DFT results

r²SCAN + T-matrix and Boltzmann transport run on AlN, arsenic replacing nitrogen (As_N), charge +2, 2 unpaired electrons, no free-carrier scattering, 1e20 defects/cm³, averaged over directions (remark: this method missed its lab check on dopants that give free carriers; the defect's scattering is probably a little low; leaves out scattering by the defect's spin or reorientation; rough, as its electronic state depends on the k-points) finished: lattice thermal conductivity reduction at 300 K = 75 %, increase in thermal resistivity at 300 K = 8.9 m K/kW
PBEsol (partly with r²SCAN force constants) + T-matrix and Boltzmann transport run on monoclinic O2Zr in P2_1/c, aluminum replacing zirconium (Al_Zr), charge -1, no free-carrier scattering, 1e20 defects/cm³, averaged over directions (remark: the same calculation in r2SCAN missed its lab check on dopants that give free carriers; the defect's scattering is probably a little low; the host's anharmonic force constants fit less well than usual) finished: lattice thermal conductivity reduction at 300 K = 11 %, increase in thermal resistivity at 300 K = 12 m K/kW